{"compound": "ordered Ge0.2Si0.8C", "space_group": "P3m1", "system": "ε_biax = +1% in the (0001) plane, all other strains zero", "method": "DFT-PBEsol", "mean nearest-neighbour distance [Å]": 1.900, "d_min(C–first shell) [Å]": 1.889, "maximum first-shell bond length around carbon [Å]": 1.993}
{"compound": "Nb2TaTiN4", "space_group": "P3m1", "system": "ε_biax = +1.5% in the (0001) plane", "method": "DFT (r2SCAN)", "average volume per atom [A^3/atom]": 10.6}